{"formula": "CoBiSb2", "sg": "Immm", "xc": "r2SCAN+rVV10", "formation energy [eV/atom]": -0.04}
{"formula": "mercury platinum oxide (HgPtO2)", "sg": "C2/m, no. 12", "xc": "r2SCAN+rVV10", "formation energy [eV/atom]": -0.41}
{"formula": "BiInSe2", "sg": "C2", "xc": "DFT-r2SCAN", "formation energy [eV/atom]": -0.43}
{"formula": "CdZnP4", "sg": "Pc", "xc": "r2SCAN+rVV10", "formation energy [eV/atom]": -0.23}